Crystal  Space group  System  Theory  Remark  Result
β-Ga₂O₃  C2/m, No. 12  sulfur–nitrogen defect pair (S_O–N_O), charge +3, on the O site with 3 Ga at 1.84 to 1.94 Å, atom: O with 1 S at 1.66 Å and 2 Ga at 1.93 to 2.26 Å, 1.7 Å from the defect  HSE06 ΔSCF on r²SCAN geometries  such values missed their lab check  core-level O 1s binding-energy shift (relative to the same site in the perfect crystal) 2.63 eV; core-level O 1s binding-energy shift (relative to the mean over O's sites in the perfect crystal) 2.40 eV
zinc blende Al₀.₆₇Sc₀.₃₃N co-doped with 2.08% Zn and 2.08% Ti on the cation sites  -  stress-free, one quasi-random Al30Sc16TiZnN48 cell  GGA-PBEsol  not checked against measurements  lattice constant a 4.540 Å
Ti2AlN  P63/mmc  Au migration by the vacancy mechanism, on Al's site, paired with a vacancy of Al  RPBE on r²SCAN geometries  the same calculation in r2SCAN missed its lab check  activation energy of diffusion at a fixed vacancy concentration 0.70 eV
CH3 adsorbed on Ir(211) precovered with 1.6 (EtCp) per nm²  -  1.82 nm² cell  optB88-vdW//rev-vdW-DF2  the same calculation in rev-vdW-DF2 missed its lab check on clean surfaces; the clean surface's cell may differ in width  change in adsorption energy from the clean surface (positive if weaker) 0.09 eV